First-principles data

CsRbTeCl₂F₄ (P1̄)
functional: derived from HSE06, and from the study of self-trapping (r2SCAN, with the carrier's self-interaction removed)
calculated Eg − STH level depth: 2.04 eV

NaSi2N3 (Imm2)
functional: derived from HSE06, and from the study of self-trapping (r2SCAN+rVV10, with the carrier's self-interaction removed)
calculated Eg − STH level depth: 3.29 eV

ordered Sr₂Ca₃O₁₃P₃ (P3̄)
functional: derived from HSE06, and from the study of self-trapping (r2SCAN, with the carrier's self-interaction removed)
calculated Eg − STH level depth: 1.62 eV

KH₂S₃ (P1̄)
functional: derived from HSE06, and from the study of self-trapping (r2SCAN+rVV10, with the carrier's self-interaction removed)
calculated Eg − STH level depth: 1.57 eV

Cs₂TcO₃F₃ (P6₃mc)
functional: derived from HSE06, and from the study of self-trapping (r2SCAN+rVV10, with the carrier's self-interaction removed)
calculated Eg − STH level depth: 1.87 eV

beta-CdC₂O₄
functional: derived from HSE06, and from the study of self-trapping (r2SCAN+rVV10, with the carrier's self-interaction removed)
calculated Eg − STH level depth: 2.72 eV

weberite-type Na₂Te₂O₇
functional: derived from HSE06, and from the study of self-trapping (r2SCAN, with the carrier's self-interaction removed)
calculated Eg − STH level depth: 0.78 eV

KInNb₂B₄O₁₂ (Pc)
functional: derived from HSE06, and from the study of self-trapping (r2SCAN, with the carrier's self-interaction removed)
calculated Eg − STH level depth: 1.29 eV

CsTcO4 (Pnma)
functional: derived from HSE06, and from the study of self-trapping (r2SCAN+rVV10, with the carrier's self-interaction removed)
calculated Eg − STH level depth: 3.14 eV

Ca7Pb2Ge7F48 (R3)
functional: derived from HSE06, and from the study of self-trapping (r2SCAN, with the carrier's self-interaction removed)
calculated Eg − STH level depth: 1.67 eV

Sr₃Ga₃Ge₂SbO₁₄ (P321)
functional: derived from HSE06, and from the study of self-trapping (r2SCAN, with the carrier's self-interaction removed)
calculated Eg − STH level depth: 2.81 eV

Li₃Cu(SO₄)₂·2H₂O (P1)
functional: derived from HSE06, and from the study of self-trapping (r2SCAN, with the carrier's self-interaction removed)
calculated Eg − STH level depth: 1.57 eV

beta-Li₃VO₄
functional: derived from HSE06, and from the study of self-trapping (r2SCAN, with the carrier's self-interaction removed)
calculated Eg − STH level depth: 3.98 eV

KBa2NbO4(O2) (Pnma)
functional: derived from HSE06, and from the study of self-trapping (r2SCAN, with the carrier's self-interaction removed)
calculated Eg − STH level depth: 1.37 eV

Pb₂Si₂₃O₄₇(O₂) (P1)
functional: derived from HSE06, and from the study of self-trapping (r2SCAN, with the carrier's self-interaction removed)
calculated Eg − STH level depth: 1.66 eV

CdCON₂H₄Cl₂ (P1̄)
functional: derived from HSE06, and from the study of self-trapping (r2SCAN+rVV10, with the carrier's self-interaction removed)
calculated Eg − STH level depth: 3.14 eV

Y₂(CN₂)NCl (Cmmm)
functional: derived from HSE06, and from the study of self-trapping (r2SCAN, with the carrier's self-interaction removed)
calculated Eg − STH level depth: 2.03 eV

RbLiO (Pnma)
functional: derived from HSE06, and from the study of self-trapping (r2SCAN, with the carrier's self-interaction removed)
calculated Eg − STH level depth: 2.25 eV